Computed values

Q: What does r²SCAN+rVV10 give for Pt(IO3)4 (P-1)?
A: The 5d-projected electron count per Pt site in the occupied bands is 7.5, the barycentre of the filled part of the Pt 5d band referenced to the valence band edge Ev is -3.49 eV, the 5p-projected electron count per I site in the occupied bands is 2.2, the barycentre of the filled part of the I 5p band referenced to the valence band edge Ev is -5.39 eV, the 2p-projected electron count per O site in the occupied bands is 4.8 and the barycentre of the filled part of the O 2p band referenced to the valence band edge Ev is -2.88 eV.

Q: What does DFT-r2SCAN give for La2NiPd3Ge4 (P-4m2)?
A: The 4d-projected electron count per Pd site in the occupied bands is 9.2, the centre of gravity of the occupied Pd 4d states with respect to the Fermi energy is -3.75 eV, the 4s-projected electron count per Ge site in the occupied bands is 1.4, the centre of gravity of the occupied Ge 4s states with respect to the Fermi energy is -8.79 eV, the 4p-projected electron count per Ge site in the occupied bands is 2.8 and the centre of gravity of the occupied Ge 4p states with respect to the Fermi energy is -3.10 eV.

Q: What does DFT-r2SCAN give for Pd6AuSb (P-6m2)?
A: The 4d-projected electron count per Pd site in the occupied bands is 9.4, the centre of gravity of the occupied Pd 4d states with respect to the Fermi energy is -2.45 eV, the 5d-projected electron count per Au site in the occupied bands is 9.7, the centre of gravity of the occupied Au 5d states with respect to the Fermi energy is -4.00 eV, the 5s-projected electron count per Sb site in the occupied bands is 1.6 and the centre of gravity of the occupied Sb 5s states with respect to the Fermi energy is -10.03 eV.

Task: estimate the DFT-r2SCAN result for AgZnMn4Se8 (F-43m).
Answer: 4p-projected electron count per Se site in the occupied bands 4.8 and centre of gravity of the occupied Se 4p states with respect to the Fermi energy -3.24 eV

Q: What does DFT-r2SCAN give for Hf6SiBi2 (P-62m)?
A: The 5d-projected electron count per Hf site in the occupied bands is 3.2, the centre of gravity of the occupied Hf 5d states with respect to the Fermi energy is -2.30 eV, the 3p-projected electron count per Si site in the occupied bands is 2.9, the centre of gravity of the occupied Si 3p states with respect to the Fermi energy is -3.80 eV, the 6s-projected electron count per Bi site in the occupied bands is 1.5 and the centre of gravity of the occupied Bi 6s states with respect to the Fermi energy is -12.48 eV.

Task: estimate the DFT-r2SCAN result for Sr2RhZn4Ga3 (P-4m2).
Answer: 4p-projected electron count per Ga site in the occupied bands 3.2 and centre of gravity of the occupied Ga 4p states with respect to the Fermi energy -2.32 eV

Q: What does DFT-r2SCAN give for Sr2Pd4GeSb3 (P-4m2)?
A: The 5s-projected electron count per Sb site in the occupied bands is 1.6, the centre of gravity of the occupied Sb 5s states with respect to the Fermi energy is -9.77 eV, the 5p-projected electron count per Sb site in the occupied bands is 3.7 and the centre of gravity of the occupied Sb 5p states with respect to the Fermi energy is -3.23 eV.

Task: estimate the DFT-r2SCAN result for RhSn4 (P3_121).
Answer: 4d-projected electron count per Rh site in the occupied bands 8.4, centre of gravity of the occupied Rh 4d states with respect to the Fermi energy -2.83 eV, 5s-projected electron count per Sn site in the occupied bands 1.5, centre of gravity of the occupied Sn 5s states with respect to the Fermi energy -7.09 eV, 5p-projected electron count per Sn site in the occupied bands 2.4 and centre of gravity of the occupied Sn 5p states with respect to the Fermi energy -3.46 eV

Task: estimate the DFT-r2SCAN result for Sr4MgAg3 (Pmm2).
Answer: 4d-projected electron count per Ag site in the occupied bands 9.9 and centre of gravity of the occupied Ag 4d states with respect to the Fermi energy -4.98 eV

Task: estimate the DFT-r2SCAN result for Ba2Cu3Ge5 (Ibam).
Answer: 5p-projected electron count per Ba site in the occupied bands 6.0, centre of gravity of the occupied Ba 5p states with respect to the Fermi energy -13.37 eV, 3d-projected electron count per Cu site in the occupied bands 9.7, centre of gravity of the occupied Cu 3d states with respect to the Fermi energy -3.19 eV, 4s-projected electron count per Ge site in the occupied bands 1.6 and centre of gravity of the occupied Ge 4s states with respect to the Fermi energy -8.32 eV

Task: estimate the DFT-r2SCAN result for Nb6WMn (I4/mmm).
Answer: 4d-projected electron count per Nb site in the occupied bands 4.3, centre of gravity of the occupied Nb 4d states with respect to the Fermi energy -1.88 eV, 5d-projected electron count per W site in the occupied bands 5.0, centre of gravity of the occupied W 5d states with respect to the Fermi energy -2.00 eV, 3d-projected electron count per Mn site in the occupied bands 5.6 and centre of gravity of the occupied Mn 3d states with respect to the Fermi energy -2.35 eV

Task: estimate the r²SCAN+rVV10 result for C14H10MnN6O4 (Cc).
Answer: 2p-projected electron count per N site in the occupied bands 3.0, barycentre of the filled part of the N 2p band referenced to the valence band edge Ev -5.88 eV, 1s-projected electron count per H site in the occupied bands 0.6 and barycentre of the filled part of the H 1s band referenced to the valence band edge Ev -6.97 eV

Q: What does DFT-r2SCAN give for CoRuIr6 (P4/mmm)?
A: The 3d-projected electron count per Co site in the occupied bands is 7.6, the centre of gravity of the occupied Co 3d states with respect to the Fermi energy is -2.78 eV, the 4d-projected electron count per Ru site in the occupied bands is 7.2, the centre of gravity of the occupied Ru 4d states with respect to the Fermi energy is -3.49 eV, the 5d-projected electron count per Ir site in the occupied bands is 7.8 and the centre of gravity of the occupied Ir 5d states with respect to the Fermi energy is -3.79 eV.

Task: estimate the DFT-r2SCAN result for Mg2Cu2In (C2/m).
Answer: 3d-projected electron count per Cu site in the occupied bands 9.8, centre of gravity of the occupied Cu 3d states with respect to the Fermi energy -3.30 eV, 5s-projected electron count per In site in the occupied bands 1.5, centre of gravity of the occupied In 5s states with respect to the Fermi energy -6.08 eV, 5p-projected electron count per In site in the occupied bands 3.4 and centre of gravity of the occupied In 5p states with respect to the Fermi energy -2.98 eV

Task: estimate the r²SCAN+rVV10 result for KYSe2 (R-3m).
Answer: 3p-projected electron count per K site in the occupied bands 6.0, barycentre of the filled part of the K 3p band referenced to the valence band edge Ev -13.13 eV, 4d-projected electron count per Y site in the occupied bands 1.7, 4p-projected electron count per Se site in the occupied bands 4.9 and barycentre of the filled part of the Se 4p band referenced to the valence band edge Ev -1.55 eV

Task: estimate the DFT-r2SCAN result for Bi3IrO7 (Cmcm).
Answer: 2p-projected electron count per O site in the occupied bands 4.9 and centre of gravity of the occupied O 2p states with respect to the Fermi energy -4.03 eV